First-principles data

Ga8Te3Se5, As_Se defect (site 1 of 5) in a sheet, 6.67% As-doped by r²SCAN → net spin moment of the cell 1 μB, largest spin moment on one atom 0.259 μB
Y2Cu2Ga (Immm), (100) surface, 8.2 Å film by r2SCAN+SOC → density of states within about 0.2 eV of the Fermi level 0.828 states/eV per atom
CrMnSe4, neutral Mn-on-Cr antisite in a sheet, 36-atom cell by PBEsol → work function 5.25 eV
monoclinic YLu3W4N12 (C2) by SevenNet-l3i5 (machine-learned potential) → bulk modulus 106 GPa
rhombohedral Mg4PdAu2 (R-3m), (0001) facet, 21.9-Å-thick slab by HSEsol → density of states within about 0.2 eV of the Fermi level 0.304 states/eV per atom
orthorhombic Ti3NbNiCu3 (Pmm2) by PBEsol → volume 13.9 Å³ per atom
monoclinic Zr2Sn3S3Se7 (Cm), free-standing 2D crystal, 2 layers thick by BEEF-vdW (remark: doubtful) → ionization potential 6.25 eV
monoclinic ZrSnS2Se2 (Cm), S_Sn^0 defect, 24-atom supercell, elemental reference states by LAK (remark: doubtful: it includes the strain energy of another functional's geometry) → formation energy 2.61 eV
L12 TaCo3 (Pm-3m), As_Co defect, substitution level 1/24 by PBEsol → density of states within about 0.4 eV of the Fermi level 0.897 states/eV per atom
BiNiF6 (R-3) by r2SCAN+SOC → density of states within about 0.4 eV of the Fermi level 0.383 states/eV per atom, largest spin moment on one atom 1.482 μB, largest orbital moment on one atom, in size 0.078 μB
MnGaGe (P4/nmm), Cd substituting for Ge, 1 in 8 by r²SCAN → density of states within about 0.4 eV of the Fermi level 0.439 states/eV per atom, spin polarisation near the Fermi level 6.39 %, net spin moment of the cell 18.84 μB, largest spin moment on one atom 2.689 μB
orthorhombic MgCoCuO3 (Pmn21) by LDA (remark: doubtful: it includes the strain energy of another functional's geometry) → formation energy -1.51 eV per atom
cubic VCo3 (Pm-3m), Nb_Co defect, substitution level 1/24 by LDA → density of states within about 0.4 eV of the Fermi level 1.099 states/eV per atom
rhombohedral Ga3AlB3N7 (R3m) by SevenNet-0 (machine-learned potential) → shear modulus (Hill average) 67.30 GPa, Young's modulus (Hill average) 184.8 GPa, elastic constant C11 299.5 GPa, elastic constant C12 238.2 GPa, elastic constant C13 140.3 GPa, elastic constant C33 576.3 GPa
tetragonal Ir8Cu (I4/mmm), (100) facet, 12.1-Å-thick slab by r²SCAN → surface energy 3.09 J/m²
Ti2AlC MAX phase by vdW-DF-cx → computed band gap 0.00 eV [measured: band gap 0 eV (MAX phase, a metal, no gap)]
tetragonal HfNi2Si2 (P4/nmm) by r²SCAN → density of states within about 0.4 eV of the Fermi level 0.423 states/eV per atom
monoclinic Mg2ZrTiO6 (P21/c) by PBEsol (remark: doubtful) → mean electron effective mass 1.11 electron masses
rhombohedral Ti2Ru4PtAl3 (R3m) by HSE12 → density of states within about 0.2 eV of the Fermi level 0.249 states/eV per atom
tetragonal Mg5STe4 (I-4m2), (100) facet, 6.7-Å-thick slab by PBEsol (remark: doubtful: the cells may differ in a second way, such as a distortion that only some of them made, so their differences needn't come from the stated change) → electron affinity 3.44 eV
MgPd2As, thin (001)-oriented layer, around 8 Å in thickness, indices relative to the ordered structure's axes, outermost Mg exchanged for Cd by PBEsol → mean distance to the nearest neighbour 2.532 Å, height between the outermost atoms 7.292 Å, distance from a replaced site to the nearest atom of the rest of the film 2.791 Å
monoclinic Hf2TiN2 (C2/m), (001) facet, 11.3-Å-thick slab by r²SCAN → computed band gap 0.00 eV
Lu2Ge2O7 (C2/m) by PBEsol → mean electron effective mass 0.40 electron masses
Ba2IrCu (R3m) by optPBE-vdW → density of states within about 0.4 eV of the Fermi level 0.670 states/eV per atom
tetragonal Nb4CrN5 (I4/m), (100) facet, 10.3-Å-thick slab by HSE06 → net magnetic moment 0.26 μB per atom
tetragonal Ta5Nb4Pt (P4/mmm), (101) facet, 9.6-Å-thick slab by r²SCAN → mean distance to the nearest neighbour 2.732 Å, distance between the film's outermost nuclei 8.585 Å, shortest distance between two atoms 2.644 Å
rhombohedral Sr4N2HBr (R-3m), S_N defect, substitution level 1/8 by optPBE-vdW (remark: doubtful: the moment doesn't fit the electron count, so bands are partly filled on this k-mesh) → computed widest gap near the Fermi level 1.670 eV, computed gap between filled and empty levels 0.000 eV
Ba2PdGa2 (C2/m), (001) surface, 10.6 Å film by HSE06 → work function 2.42 eV
rhombohedral Hf2Ta3V2C7 (R3m) by mBEEF → density of states within about 0.4 eV of the Fermi level 0.345 states/eV per atom
triclinic RbSnCl2I (P-1) by HLE16 (remark: doubtful) → mean electronic relative permittivity 3.377, long-wavelength refractive index (mean over directions) 1.838
Hf4FeGa (P4/mcc) by MACE-MPA-0 (machine-learned potential) → formation energy -0.30 eV per atom
triclinic V3Mo3Al (P-1), (100) facet, 10.2-Å-thick slab by HSE12 → work function 4.36 eV